Calculations on an O atom (bonded to Ru, and to Hf of the surface) of intact adsorbed RuO4 on monoclinic HfO<sub>2</sub>(001) after amination, with bridge-bonded NH<sub>2</sub> at 3.8 nm⁻² and bridge-bonded OH at 3.8 nm⁻² (θ = 0.95 nm⁻²) with r2SCAN on r2SCAN+rVV10 geometries (remark: the surface is metastable, as it has a lower form; less sure, as electrons probably drifted into a level that the hole pulls down) yield a q<sub>Bader</sub>(O) with the core hole (hole charge included) of -0.54 e and a Bader electron gain ΔN of the adsorbate in response to core ionization (overestimates the transferred charge) of 0.59.